DFT results

Formula, Space group, Method, Remark, Energy of mixing from BeCdSn2As4 and BeCdPb2As4 in the I-4 structure [meV/atom]
PbSn3Cd2Be2As8, C2, HSE, doubtful: it includes the strain energy of another functional's geometry, -1.946